Q: What does PET-OMAD-S (machine-learned potential) give for RuPt2Ni (P4/mmm) (-3.6% uniaxial strain along [110])?
A: The volume per atom is 13.3 Å3/atom.

Q: What does r²SCAN give for CoCuNi2 (F-43m) (remark: doubtful: it includes the strain energy of another functional's geometry)?
A: The E_form is 0.13 eV atom⁻¹.

Q: What does r²SCAN give for hexagonal GaMnPt (P63/mmc)?
A: The mean density of states in a window of roughly ±0.2 eV centred on EF is 0.304 states/eV per atom, the spin polarisation near the Fermi level is -0.27 % and the maximum local spin moment is 4.004 μB.

Task: estimate the PBE result for AsBaBiHf (R3m).
Answer: volume per atom 30.5 Å3/atom

Q: What does PET-OMAD-S (machine-learned potential) give for a sheet of ReSSe?
A: The mean 2D Young's modulus is 87.13 N/m.

Q: What does HSE06+D3(BJ) give for ordered Sn0.5Si0.5O2 (F-43m) (on the lattice of TiSiO4)?
A: The calculated band gap Eg is 5.63 eV.

Task: estimate the r²SCAN result for Bi-I.
Answer: highest Γ-point phonon frequency of the simulation cell 113.5 cm^-1

Q: What does PBE give for SbScSe2Te (R3m)?
A: The calculated minimum direct energy gap is 0.608 eV.

Q: What does MACE-MPA-0 (machine-learned potential) give for H2NaO3PTe (Cm) (remark: doubtful: it relaxed to a cell whose proportions differ from the given one's by over 8%)?
A: The compression modulus is 19 GPa.

Experimentally, O5V2 (rhombic, Pmmn) at ambient pressure has a density of 3.357 g/cm³ (291 K).
Task: estimate the PBE result for O5V2 (I4/mmm) (at 5 GPa).
Answer: length of lattice vector a 4.954 Å, unit cell dimension c 8.584 Å, mass per unit volume 2.867 g/cc, avg. NN distance rNN 1.772 Å and average nearest-neighbor distance at the 5-coordinate V site 1.786 Å

Q: What does PBEsol give for ordered Ge0.1Si0.9 (I-4m2)?
A: The E_form is 0.00 eV atom⁻¹.

Task: estimate the PBEsol result for α-F2HK (+1.5% uniaxial strain along [110]).
Answer: E_strained − E_unstrained 0.282 meV atom⁻¹ and σ (uniaxial, tension positive) 0.810 GPa

Q: What does MACE-MPA-0 (machine-learned potential) give for ordered ZnSe0.25Te0.75 (I-42m)?
A: The volume per atom is 28.2 Å3/atom.

Task: estimate the PBE result for CuF6Li3 (P21/c).
Answer: mass per unit volume 3.280 g/cc, avg. NN distance rNN 1.936 Å, length of lattice vector a 5.047 Å, unit cell dimension b 5.151 Å, unit cell dimension c 9.199 Å and interaxial angle β in the conventional cell 122.9 deg

Q: What does rigid-ion Morse (force field) give for MgZnO2 (P4/mmm)?
A: The volume per atom is 9.3 Å3/atom.

Task: estimate the EAM (force field) result for L12 FeNi3 (Pm-3m) (remark: without LO-TO splitting).
Answer: ω_max(Γ) 311 cm^-1